Simulation summary

We ran PET-OMAD-S (machine-learned potential) on a neutral Ti vacancy (next to 2 In and 10 Ti) in InTi5 [P-62m, #189] (36-atom cell, In-rich growth conditions) and found that its formation enthalpy is 1.87 eV.
When a neutral Bi vacancy in BiAuSr [P6_3mc, #186] (24-atom simulation cell, with respect to the elemental phases) is calculated with DFT-LDA (remark: doubtful: it includes the strain energy of another functional's geometry), the formation enthalpy is 2.41 eV.
When a neutral Ti-on-Si antisite defect in Pd5TiSi [P4/mmm, #123] (28-atom simulation cell, with respect to the elemental phases) is calculated with PET-OMat-S (machine-learned potential), the formation enthalpy is 1.66 eV.
We ran DFT (PBEsol) on a neutral Ga vacancy (site 2 of 3) in AlGa5P2Sb4 [P1, #1] (24-atom simulation cell, with respect to the elemental phases) and found that its formation enthalpy is 2.48 eV.